DFT results

Within transition-state theory on ωB97M-V//r2SCAN+rVV10, Mo(CO)6 adsorbed on a full inhibitor layer of CF3COOH (bound by CF3COOH + OH* → C2O2F3* + H2O; 3.4 per nm²), less one molecule per cell, on amorphous SiO2 with 4.1 OH per nm² (1.45 nm² cell, gas at 10 Pa) (remark: not checked against measurements; one patch of a glass that a learned potential made; the slab has a lower form; with estimated vibrations) is found to have a lg θ_eq for molecular adsorption at 250 °C, with no reactions considered of -6.7.